TlTcHBr6 [P1]; hybrid DFT (HSE06); calculated band gap: 2.28 eV
CrSb2S4Br [C2/m]; r²SCAN+rVV10; nearest neighbours (Cr–S): 2.44 Å; nearest neighbours (Sb–S): 2.55 Å; nearest neighbours (Sb–Br): 3.16 Å
MgZrMn4 [F-43m]; DFT (r2SCAN); permittivity at 633 nm (ε1): -7.1; permittivity at 633 nm (ε2): 23
C13H12S2 [P21212]; r²SCAN+rVV10 shifted to the HSE06 gap; onset of direct absorption at 1 per μm: 4.43 eV; calculated onset above band gap: 0.10 eV; onset of direct absorption at 10 per μm: 4.53 eV; direct absorption at 589 nm: 0.00 per μm; efficiency of an ideal solar cell 0.5 μm thick by direct absorption: 0.0 %